Simulation summary

formula  case  method  remark  ΔEB(O 1s, initial state) with respect to the pristine-film O average [eV]  ΔEB(O 1s, initial state) with respect to the same site in the defect-free cell [eV]
low-density a-InGaZnO₄ (ρ = 4.75 g/cm³)  O atom (bonded to 3 In; 3.35 Å from the defect) at an O vacancy (charge +2; the missing O was bonded to 3 In; nearest metals In at 2.2 Å, In at 2.3 Å, In at 2.6 Å, Ga at 3.3 Å and Zn at 3.7 Å)  r2SCAN meta-GGA  not checked against measurements; a learned potential made the glass; includes a lasting rearrangement of the glass; without the cell's charged background, about 0.2 eV higher per unit of positive charge; with the core hole its sign may differ  0.25  0.38